Computed values

1. GeSi2C2Sn [P3m1]: rev-vdW-DF2 DOS near EF (about ±0.4 eV) 0.252 states/eV per atom
2. AlTa3C2 MAX phase, -2.25% biaxial strain in the (0001) plane: GGA-PBE DOS near EF (about ±0.4 eV) 0.154 states/eV per atom, strain energy 22.14 meV/atom, average of the two in-plane principal stresses (tension taken as positive) -12.27 GPa
3. ordered Ta0.75Nb0.25P [Pmmm]: revTPSS (remark: doubtful: it includes the strain energy of another functional's geometry) formation energy from the elements -0.48 eV per atom
4. wurtzite GaN [P63mc], +5.4% shear strain between [0001] and [11-20]: GGA-PBE static dielectric constant 11.0; vs expt.: unstrained GaN (P63mc): static permittivity 9 (300 K)